Simulation summary

Crystal  Space group  System  Method  Remark  Result
amorphous HfO₂ with 6.7 OH groups/nm²  -  Cl atom (in Cl4Ta; bonded to Ta; one of 2 alike) of the adsorbed product of the step O-H* + TaCl5 → O-TaCl4* + HCl, surface coverage 0.84 nm⁻²  HSE06 ΔSCF on r2SCAN+rVV10 geometries  its lab check passed, but had no case like this; one small patch, and a learned potential made the glass; the product may have lower forms  core-level Cl 2p3/2 binding energy (from the vacuum level of the adsorbate-free surface, calibrated to one measured line) 203.52 eV
adsorbed N atom on the Nb(110) surface  -  N coverage 1.6 atoms/nm², lowest-energy site  RPBE on rescaled rev-vdW-DF2 geometries  the same calculation in rev-vdW-DF2 missed its lab check on pure metals  adsorption energy (N taken from gaseous NH3 minus 3/2 H2, negative if exothermic) -1.43 eV
α-cristobalite SiO₂(101) surface with 4.9 single silanol groups/nm²  -  reaction Ta-O-H* + InMe3 → Ta-O-InMe2* + CH4 (next cycle's ligand exchange; following O-H* + TaCl5 → O-TaCl4* + HCl and then O-TaCl4* + H2O → O-TaCl3(OH)* + HCl and then O-TaCl3(OH)* + H2O → O-TaCl2(OH)2* + HCl and then O-TaCl2(OH)2* + H2O → O-TaCl(OH)3* + HCl and then O-TaCl(OH)3* + H2O → O-Ta(OH)4* + HCl; the grafted Ta is bonded to one O and one OH of the surface), cell area 1.63 nm²  r2SCAN+rVV10  not checked against measurements  adsorption energy before reaction (negative if bound) -1.07 eV; reaction energy (from the separated reactants to the separated products) -2.12 eV; reaction energy (from the separated reactants to the adsorbed products, before desorption) -2.25 eV; desorption energy of the gaseous product 0.12 eV
the gas-phase dissociative electron attachment e⁻ + In(OH)(Me-amd)2 → In(Me-amd)2⁻ + OH  -  Me-amd: N,N'-dimethylacetamidinato  PBE0-D3(BJ)//ωB97X-D3(BJ)  not checked against measurements  thermochemical threshold energy at 0 K 2.48 eV
gaseous VCp(OH)⁺  -  triplet, cation of: (cyclopentadienyl)(hydroxo)vanadium  PBE0-D3(BJ)//ωB97X-D3(BJ)  the singlet is spin-contaminated, so the true gap is probably about twice this  electronic energy of the singlet relative to the triplet 0.31 eV
oxygen vacancy near the interface between HfO₂ and Ga-terminated GaAs(001)  -  0.4 Å into the amorphous HfO2 from interface 2, the lower cation-terminated (001) face of GaAs against HfO2, at a site bonded to 2 Ga + 1 Hf  HSE06  one site in one model  net spin moment (charge state -1) 1 μB; shortest distance across the vacancy, Ga-Ga (charge state -1) 2.75 Å; largest Hirshfeld spin of one atom, on Ga (charge state -1) 0.21 μB
a-Ga-Zn-O (cation ratio Ga:Zn = 5:1)  -  Ga atom (bonded to 4 O; 3.44 Å from the defect) at interstitial H (charge +1; as a hydroxyl; nearest metals Ga at 2.4 Å, Ga at 2.5 Å, Ga at 2.7 Å, Ga at 3.1 Å and Ga at 3.4 Å)  LAK on r2SCAN geometries  such values missed their lab check; a learned potential made the glass; includes a lasting rearrangement of the glass  quadrupole coupling C_Q of ⁷¹Ga 7.9 MHz
amorphous SiBCN (hydrogen content 8 at.%, cell composition Si₂₈B₂₄N₅₄C₈H₁₀)  -  reaction Si-C + CH3OH → Si-OCH3 + H-C of one molecule with one Si-C bond, lowest of all such bonds tested  rev-vdW-DF2 on r2SCAN+rVV10 geometries  barely checked against measurements; the glass is a bond-switching model; this glass's gap and easiest reactions may be those of defects; probably about 0.2 eV too low, to judge by coupled cluster on molecules; the molecule may have easier ways to react; the attacked bond doesn't fully break  transition-state energy (relative to the free gas and the empty glass) -0.05 eV
hydrogen-passivated (2×1) reconstruction of the germanium (001) surface, outside the reaction site  -  reaction CH3* + H* → CH4(g) (recombinative desorption) at facing atoms of two dimer rows (Ge-CH3 and Sn-H), 2.56 nm² supercell  HSE06-D3(BJ)//r2SCAN+rVV10  not checked against measurements  reaction energy (to the separated products) 1.07 eV; reaction energy (to the adsorbed products, before desorption) 0.89 eV; desorption energy of the gaseous product 0.19 eV
amorphous Na2Si2O5  -  one Ar atom  transition-state theory on rev-vdW-DF2 on r2SCAN+rVV10 geometries  not checked against measurements; a learned potential made the glass; uncertain by an order of magnitude or more; a real film may be far more permeable  log10 of the permeability in mol/(m s Pa) (dilute gas, 25 °C, median over 5 cells) -45.7; log10 of the permeability in mol/(m s Pa) (dilute gas, 200 °C, median over 5 cells) -33.9; log10 of the permeability in mol/(m s Pa) (dilute gas, 400 °C, median over 5 cells) -28.0
ZnO (zinc(II) oxide)  -  Zn-site Pb, charge +1, spin 1/2, about C3v symmetry, nucleus: Zn with 4 O at 1.96 to 2.02 Å, 5.19 Å from the atom with the most spin  r2SCAN on HSE06 geometries  -  quadrupole coupling eQVzz/h of ⁶⁷Zn 7.72 MHz; net spin on the atom (in its Voronoi cell) 0.002 electrons
pristine GaN(101̄0)  -  ordered monolayer of the phosphonic acid C2H7O3P (R-PO(OH)2 → RPO3H* + H*, R = ethyl, H* on a surface anion), molecules packed at 4.06 per nm², 2 to a cell  optB88-vdW on rev-vdW-DF2 geometries  not checked against measurements; protons moved, so the layer isn't quite the equation's product  reaction energy per molecule (from the uncoated surface and the gas, negative if favourable) -4.64 eV
amorphous In2O3  -  O atom (bonded to 4 In; 3.82 Å from the defect) at interstitial H (charge -1; as a hydroxyl; nearest metals In at 2.6 Å, In at 2.7 Å, In at 2.7 Å, In at 2.9 Å and In at 3.5 Å)  r2SCAN  not checked against measurements; a learned potential made the glass; it may ionize in a larger cell; metals trap two of the electrons, and in HSE06 such forms are almost never as stable as charge +1; includes a lasting rearrangement of the glass; without the cell's charged background, about 0.2 eV higher per unit of positive charge; with the core hole its sign may differ  initial-state O 1s binding-energy shift (relative to its element's mean in the defect-free film) 0.37 eV; initial-state O 1s binding-energy shift (relative to the same atom without the defect) -0.17 eV
amorphous Si3N4 with 4.3 NH2 and 4.3 NH per nm²  -  etch step (*N)2(*NH)Si(NH2) + HF(g) → (*N)(*NH)SiF(NH2) + *NH (HF breaking the Si-N back bond (to *N), with a neighbouring group of the surface as the proton's relay), at the Si that starts bonded to N at 1.71, N at 1.71, N at 1.81 and N at 1.85 Å, whose 1.85 Å bond breaks, 1.16 nm² cell  r2SCAN+rVV10  not checked against measurements; one patch of a glass that a learned potential made; one site of one small amorphous model; the surface is metastable, as it has a lower form  reaction energy (from the separated reactants to the product, at the best site found) -2.32 eV
aqueous cleavage of the Si-Sb bond of SiF3-SbH2 (a cluster model of antimony-doped silicon) by water  -  neat H₂O, associative path, 3 added explicit H₂O  ωB97M-V/C-PCM//B3LYP-D4  this method missed its lab check  Gibbs energy of the reactant complex relative to the separated reactants (25 °C) 28.2 kJ/mol; Gibbs energy of the first transition state relative to the separated reactants (Si-O forms and H transfer, 25 °C) 55.3 kJ/mol; Gibbs energy of the first intermediate relative to the separated reactants (adduct, 25 °C) 24.3 kJ/mol; Gibbs energy of the second transition state relative to the separated reactants (Si-Sb breaks, 25 °C) 56.3 kJ/mol; Gibbs energy of the second intermediate relative to the separated reactants (with the bond broken and a new group on the center, 25 °C) 43.8 kJ/mol; Gibbs energy of the third transition state relative to the separated reactants (3 H transfers, 25 °C) 50.3 kJ/mol
m-zirconium dioxide  -  vacancy–Sc defect pair (V_O–Sc_Zr), charge +2, spin 1/2, on the O site with 3 Zr at a mean 2.09 Å, about C1 symmetry, nucleus: Zr with 7 O at 2.03 to 2.27 Å, 2.22 Å from the atom with the most spin  DD-PBE0 on HSE06 geometries  the isotropic part lacks core polarization  axial ⁹¹Zr hyperfine coupling b (A∥ = a + 2b) -0.47 MHz
InP (indium(III) phosphide)  -  P-site Ga, charge -1, spin 1/2, about C1 symmetry, nucleus: In with 1 Ga at 2.53 Å and 3 P at 2.57 to 2.61 Å, 2.53 Å from the atom with the most spin  HSE06  -  net spin on the atom (in its Voronoi cell) 0.025 electrons; net s spin on the atom (in its PAW sphere) 0.003 electrons; net p spin on the atom (in its PAW sphere) 0.017 electrons; net d spin on the atom (in its PAW sphere) 0.007 electrons
hydroxylated h-La₂O₃(0001) with 10.0 OH nm⁻²  -  C atom (in C7H12NOZr; bonded to H, 2 C and Zr; one of 5 alike) of the adsorbed product of the step O-Zr(C5H5)(NMe2)2* + H2O → O-Zr(C5H5)(NMe2)(OH)* + HNMe2 (earlier: ZrCp(NMe2)3 binds at O-H and loses NMe2 as HNMe2), surface coverage 0.83 nm⁻²  r2SCAN ΔSCF on r2SCAN+rVV10 geometries  not checked against measurements; one of several forms of this termination; the surface is metastable, as it has a lower form; the product may have lower forms; a little less sure, as it converged slowly  core-level C 1s binding-energy shift (relative to C bonded to H, 2 C and Zr in gaseous ZrCp(NMe2)3) -1.71 eV; final-state (screening) part of the C 1s shift (relative to C bonded to H, 2 C and Zr in gaseous ZrCp(NMe2)3) -0.79 eV
AlF₃ (aluminium fluoride)  -  knocked-on fluorine atom, α-AlF₃, 2 Al neighbours, 176-atom supercell at 0 K, PKA direction ≈3° from [101̄0], 49° from the closest bond direction, impact parameter 0.3 Å with the F atom 5.0 Å ahead, single trajectory at E_PKA = 29.7 eV  r2SCAN molecular dynamics  -  potential energy over the perfect crystal's (at 3.24 fs) 1.93 eV; potential energy over the perfect crystal's (at 4.55 fs) 3.88 eV; potential energy over the perfect crystal's (at 6.56 fs) 7.83 eV; potential energy over the perfect crystal's (at 9.47 fs) 13.03 eV; potential energy over the perfect crystal's (at 14.13 fs) 10.22 eV; potential energy over the perfect crystal's (at 20.36 fs) 11.96 eV
an N vacancy with added H near the interface of Si3N4 on the polar faces of Al0.25Ga0.75N  -  1.2 Å into the amorphous Si3N4 from interface 1, the metal face, (0001), of Al0.25Ga0.75N against Si3N4  HSE06  one site in one model; not checked against measurements  binding energy (positive if bound) relative to a free H atom (charge +1 before and after) 2.07 eV; binding energy (positive if bound) relative to a free H atom (charge 0 before and after) 2.95 eV; binding energy (positive if bound) relative to a free H atom (Fermi level at the CBM of Al0.25Ga0.75N) 2.37 eV
Ta substituting for Al at the (211) twin boundary in θ-CuAl2  -  one solute atom per 0.74 nm²  PBEsol  not checked against measurements  Rice-Wang change in the work of separation per solute atom (negative if embrittling) (solute at its most stable site on either fracture surface) 0.60 eV
reaction IrO(EtCp)* → Ir(EtCp)* + O* on Ir(111)  -  -  harmonic transition-state theory on rev-vdW-DF2  this method missed its lab check on barriers; an adsorbate's ring lies on the surface, and has nearly left its metal  log10 of the forward rate constant in s⁻¹ (200 °C) 8.4; log10 of the forward rate constant in s⁻¹ (300 °C) 9.4; log10 of the forward rate constant in s⁻¹ (400 °C) 10.1
VN  P-6m2  interstitial Nb  r2SCAN  not checked against measurements; it pushes an atom of V off its site  solution energy (against bulk Nb) 9.89 eV
H/Si₀.₅Ge₀.₅(100)-(2×1) with two H per dimer (one on each atom)  -  band of the antisymmetric C-H stretch of CH3 bonded to N (mixed with the antisymmetric C-H stretch of CH3 bonded to C; the higher in wavenumber of 2 such; one mode per cell) at the reacting site after the step Si-H* + Hf(NEtMe)4 → Si-Hf(NEtMe)3* + HNEtMe, 1.2 nm² surface cell  PBEsol  one random arrangement of the alloy; the product may have lower forms  mean length of the stretching bonds 1.103 Å